* iodine-passivated Si(100)-2×1 surface with one iodine atom on each dimer atom, etch step (*Si)2(*SiI)SiI + I2(g) → (*Si)(*SiI)SiI2 + *SiI (I2 breaking the Si-Si back bond), simulation box with 1.18 nm² in-plane area: rev-vdW-DF2//r2SCAN+rVV10 (remark: not checked against measurements; includes the strain of a crowded layer) adsorption energy E_ads before reaction (negative = exothermic) -0.35 eV
* α-cristobalite SiO2(101) surface with a single-silanol density of 4.9 nm⁻², reaction O-H* + Ir(MeCp)(chd) → O-Ir(chd)* + MeCpH (first ligand exchange; chd = 1,3-cyclohexadiene), slab model with a 1.63 nm² lateral cell: rev-vdW-DF2//r2SCAN+rVV10 (remark: not checked against measurements) E_ads before reaction (negative = bound) -0.79 eV, reaction energy from separated reactants to separated products 1.42 eV, E(separated products, best site found) − E(separated reactants) 1.08 eV, energy of the adsorbed products relative to the separated reactants, before desorption 0.05 eV, energy required to desorb the gaseous product 1.37 eV